Calculated properties

Q: What does RPBE give for model 2 of the a-HfO2/a-SiO2 interface with a nearby oxygen vacancy (5.3 Å into the amorphous SiO2 from interface 1, total charge 0, reaction: Si-Si + HF → Si-F + H-Si) (remark: one path at one site in one model; not checked against measurements)?
A: The formation energy of the initial state from the neutral site and gas-phase HF is 0.13 eV, the ΔETS vs. neutral site + HF(g) is 1.33 eV and the ΔEFS vs. neutral site + HF(g) is -1.55 eV.

Q: What does HSE06 give for an O vacancy near the interface of SiO2 on the polar faces of GaN (1.1 Å into the amorphous SiO2 from interface 2, the N face, (000-1), of GaN against SiO2, total charge 0, reaction: Si-Si + HF → Si-F + H-Si) (remark: one path at one site in one model; not checked against measurements)?
A: The formation energy of the initial state from the neutral site and gas-phase HF is -0.30 eV and the ΔEFS vs. neutral site + HF(g) is -0.15 eV.